DFT results

| crystal | symmetry | case | method | remark | result |
|---|---|---|---|---|---|
| CH₃OH* on Mo(110) | - | - | detailed balance with unit sticking on optB88-vdW//rev-vdW-DF2 | the same calculation in rev-vdW-DF2 missed its lab check on binding energies | log10 of the desorption rate constant in s⁻¹ (200 °C) 7.4; log10 of the desorption rate constant in s⁻¹ (300 °C) 8.8; log10 of the desorption rate constant in s⁻¹ (400 °C) 9.8 |
| EtCp adlayer on Ni/Si-terminated NiSi(111) | - | cell cross-section 1.54 nm^2 | rev-vdW-DF2 | - | work function (0.6 per nm²) 4.30 eV; mean Bader charge per adsorbate (0.6 per nm²) -1.70 e; work function (1.3 per nm²) 3.91 eV; mean Bader charge per adsorbate (1.3 per nm²) -1.73 e; work function (1.9 per nm²) 3.83 eV; mean Bader charge per adsorbate (1.9 per nm²) -1.74 e |
| V in place of Mo in free-standing 2H-MoSe₂ (monolayer) | - | - | HSE06 | a hybrid suits the metal reservoir poorly; a lower bound, as the guest's own compounds aren't counted; not checked against measurements | formation energy when neutral (Mo-rich, with V from bcc V) 0.18 eV; formation energy when neutral (Se-rich, with V from bcc V) -2.13 eV |
| low-density a-InGaZnO₄ (ρ = 5.24 g/cm³) | - | O atom (bonded to 2 In, 1 Ga and 1 Zn; 3.85 Å from the defect) at an O vacancy (charge +2; the missing O was bonded to 1 In, 1 Ga and 1 Zn; nearest metals In at 2.5 Å, Zn at 2.7 Å, Ga at 2.8 Å, Zn at 3.0 Å and In at 3.1 Å) | HSE06 on r2SCAN geometries | such values missed their lab check; a learned potential made the glass; the sign means little, as η is near 1 | quadrupole coupling C_Q of ¹⁷O -2.70 MHz |
| CHCHCC adsorbed on IrAl(110) exposing both Al and Ir atoms | - | - | RPBE//rev-vdW-DF2 | the same calculation in rev-vdW-DF2 missed its lab check | formation energy (against CH4(g) and H2(g)) 6.67 eV |
| formation of the [Ti(HPO₄)(OH)₃(H₂O)₂]⁻ anion by H⁺ release from aqueous [TiO(HPO₄)(H₂O)₄] | - | ligand, in any protonation state: phosphate | ωB97M-V/SMD//B3LYP-D4 with no outer waters and a literature proton hydration energy | this method missed its lab check; the method's mean absolute error on like measurements is 4.1 log units | pKa at 25 °C -1.2; standard Gibbs energy of reaction at 25 °C -7.0 kJ/mol |
| a-Al₂O₃ with a surface OH coverage of 7.2 per nm² | - | reaction Mo(CO)6 → Mo(CO)5* + CO at a full inhibitor layer of butanoic acid (bound by nPrCOOH + OH* → C4H7O2* + H2O; 4.5 per nm²), surface cell area 1.11 nm², p = 10 Pa | transition-state theory on HSE06-D3(BJ)//r2SCAN+rVV10 | not checked against measurements; a surface atom is drawn up, over an unknown barrier; from a constrained structure, not a true saddle; one patch of a glass that a learned potential made; the final products' energy is unknown; the slab has a lower form; with estimated vibrations | log10 of the net rate per site in s⁻¹, ignoring competing reactions (150 °C) -59.8; log10 of the net rate per site in s⁻¹, ignoring competing reactions (250 °C) -48.5; log10 of the net rate per site in s⁻¹, ignoring competing reactions (350 °C) -40.7 |
| titanium carbide (TiC) | Fm3̄m, #225 | vacancy-mediated migration of gold, replacing carbon, with a carbon-site vacancy as its partner | RPBE on r2SCAN geometries | not checked against measurements; activation energies built on it missed their lab check | migration barrier (in all three dimensions) 2.87 eV; top of the highest hop in which the guest moves (above the lowest guest-vacancy pair) 1.55 eV |
| AlN(101̄0) surface terminated by one NH₂ per top-layer Al and one H per top-layer N | - | reaction N-H* + ZnEt2 → N-ZnEt* + C2H6 (first ligand exchange), periodic surface cell, 0.93 nm² | r2SCAN+rVV10 | - | length of the new Zn-N bond in the product 1.98 Å |
| Si | - | tellurium on a lattice site paired with a chlorine interstitial defect, charge state +1, C1 symmetry, close to Cs | r²SCAN | may depend on the cell's size and k-points | bond length Cl-Si (at the defect) 2.072 Å; net spin moment 0 μB |
| orthorhombic Sb₂Se₃ | Pnma, #62 | boron dopant on an antimony site, Wyckoff position 4c, coordinated by 6 Se at an average distance of 2.95 Å | r2SCAN+rVV10 | - | Bader charge of the B atom (defect charge 0) 0.91 e; Bader charge of the B atom (defect charge -2) 0.92 e |
| amorphous Si3N4 with 4.3 NH2 and 4.3 NH per nm² | - | reaction [C5H7O2]* + TiCl4 → Cl* + [C5H7O2]TiCl3 at a full inhibitor layer of acetylacetone (enol) (bound by Hacac + NH2* → C5H7O2* + NH3; 3.4 per nm²), 1.16 nm² cell, gas at 10 Pa | transition-state theory on rev-vdW-DF2//r2SCAN+rVV10 | not checked against measurements; its edge-sharing tetrahedra may be unusually reactive; one patch of a glass that a learned potential made; the slab has a lower form; with estimated vibrations | Arrhenius activation energy of desorption of the gaseous product (250 °C) 0.77 eV; log10 of the rate constant of desorption of the gaseous product in s⁻¹ (250 °C) 12.0 |
| aqueous reaction CH3C(O)OOH + H16OSi10 (SMILES O[Si]12[SiH2][SiH]3[SiH2][SiH]([SiH2][SiH]([SiH2]3)[SiH2]1)[SiH2]2) → CH3COOH + H16O2Si10 (SMILES O[Si]12O[SiH2][SiH]3[SiH2][SiH]([SiH2][SiH]([SiH2]3)[SiH2]1)[SiH2]2) | - | purely implicit solvation in pure water, undissociated molecules at 1 M | ωB97M-V/SMD//B3LYP-D4 | checked against only a few measurements | Gibbs energy of reaction at 25 °C -502.6 kJ/mol; electronic energy of reaction -508.4 kJ/mol |
| α-quartz SiO2 | P3221 | B on Si's site next to Mg on Si's site, charge 0, spin 1/2, about C1 symmetry, nucleus: B with 3 O at 1.35 to 1.38 Å, part of the defect, 3.04 Å from the atom with the most spin | HSE06 | - | quadrupole coupling eQVzz/h of ¹¹B 3.32 MHz; field-gradient asymmetry η 0.16; net spin on the atom (in its Voronoi cell) 0.000 electrons |
| (100)-oriented Si₀.₅Ge₀.₅ with a 2×1 surface whose dimer atoms each carry one H | - | etch step (*GeH)(*Si)2SiH + HCl(g) → (*GeH)(*Si)SiHCl + *SiH (HCl breaking the Si-Si back bond), initial d(Si–H) = 1.49 Å, d(Si–Si) = 2.35 and 2.36 Å, d(Si–Ge) = 2.46 Å at the reacting Si, 2.36 Å bond cleaved, 1.22 nm² supercell | r2SCAN+rVV10 | not checked against measurements; one random arrangement of the alloy | adsorption energy before reaction (negative if bound) -0.18 eV; reaction energy (from the separated reactants to the product) -0.33 eV |
| reaction Mo((CH3)3CN)2(N(CH3)2)2(NH2)* → Mo((CH3)3CN)2(N(CH3)2)2(NH)* + H* on Mo/N-terminated β-Mo2N(001) | - | - | RPBE//rev-vdW-DF2 | this method puts whole depositions too far uphill | reaction energy (each species adsorbed separately) -0.38 eV |